DFT results

1. 2H-MoS2, beryllium substituting for molybdenum: DD-RSH-CAM (remark: this charge state isn't settled) minimum Be–S interatomic distance in charge state -4 2.01 Å, Be dopant offset from the lattice site at q = -4 0.72 Å